| compound | symmetry | functional | remark | DOS within ~0.4 eV of EF [states/eV per atom] |
|---|---|---|---|---|
| Ge3Si6C | Imm2 | r²SCAN+SOC | doubtful: the average over energy may be far from the value at the Fermi level itself, and can even change the other way | 0.051 |